crystal, space group, theory, reflectance at 450 nm [%], reflectance at 550 nm [%], reflectance at 633 nm [%], reflectance at 650 nm [%]
tetragonal Sc₅HfAg₄, "P4/mmm, No. 123", r2SCAN meta-GGA, 44, 40, 48, 51
monoclinic Sr₃Ir₂C, "C2/c, No. 15", r2SCAN meta-GGA, 40, 40, 41, 41
orthorhombic BaSr₅In₆, "Cmmm, No. 65", r2SCAN meta-GGA, 63, 58, 58, 60
orthorhombic BaAu₅Ga₃, "Cmcm, No. 63", r2SCAN meta-GGA, 57, 63, 66, 67
hexagonal CaRh₆Ge₄, "P6̄m2, No. 187", r2SCAN meta-GGA, 50, 52, 55, 55
orthorhombic Hf₂PtZn, "Amm2, No. 38", r2SCAN meta-GGA, 44, 57, 55, 54
orthorhombic Y₆C₄Te, "Cmcm, No. 63", r2SCAN meta-GGA, 33, 34, 39, 38
cubic SrGaF₆, "Fm3̄m, No. 225", r2SCAN meta-GGA, 2, 2, 1, 1
1T-silicon ditelluride, "P3̄m1, No. 164", r2SCAN+rVV10, 37, 34, 38, 37
LaPdCu2Ga2, Cmmm, r2SCAN meta-GGA, 45, 52, 59, 59
monoclinic LaNiAl, "P2₁/c, No. 14", r2SCAN meta-GGA, 51, 51, 50, 50
V5Cr4Rh, P4/mmm, r2SCAN meta-GGA, 58, 57, 54, 54
tetragonal Sr₂Rh₃PtSb₄, "P4̄m2, No. 115", r2SCAN meta-GGA, 35, 46, 49, 51
rhombohedral Sc₄Rh₂CuIn, "R3̄m, No. 166", r2SCAN meta-GGA, 35, 30, 37, 40
ZrTi2Ir2In3, Amm2, r2SCAN meta-GGA, 53, 54, 59, 60
monoclinic Ba₂Al₂Si₃, "C2/m, No. 12", r2SCAN meta-GGA, 44, 41, 43, 43
tetragonal PtAu₆Zn, "I4/mmm, No. 139", r2SCAN meta-GGA, 52, 57, 60, 61
Ba2Ag7Zn, P-4m2, r2SCAN meta-GGA, 67, 71, 68, 66
cubic MgPdAuGa, "F4̄3m, No. 216", r2SCAN meta-GGA, 45, 26, 81, 85
monoclinic HgSn₃SbAs, "P2₁/m, No. 11", r2SCAN+rVV10, 81, 81, 80, 80
cubic ScZrFe₂, "Fm3̄m, No. 225", r2SCAN meta-GGA, 48, 57, 59, 59
monoclinic Sc₆GeSi₂Se₃, "C2/m, No. 12", r2SCAN meta-GGA, 37, 40, 44, 45
VNi12Ge3, P4/mmm, r2SCAN meta-GGA, 61, 68, 69, 70
MoMnPt2, P4/mmm, r2SCAN meta-GGA, 63, 60, 60, 61
orthorhombic InBi₅, "Cmmm, No. 65", r2SCAN+rVV10, 74, 76, 79, 79
Nb5Mo4Zn, P4/mmm, r2SCAN meta-GGA, 56, 59, 63, 63
Ir, P42/mnm, r2SCAN meta-GGA, 70, 74, 74, 75
hexagonal MgZr₅Sb₃, "P6₃/mcm, No. 193", r2SCAN meta-GGA, 44, 50, 56, 57
monoclinic PdPt₃Te₈, "C2/m, No. 12", r2SCAN+rVV10, 66, 68, 66, 65
tetragonal Ag₃In, "I4/mmm, No. 139", r2SCAN meta-GGA, 72, 69, 77, 79
rhombohedral Ba₄Rh₃NbO₁₂, "R3̄m, No. 166", r2SCAN meta-GGA, 23, 20, 17, 17
tetragonal TiTaGe₂Sb₂, "P4mm, No. 99", r2SCAN meta-GGA, 53, 52, 51, 50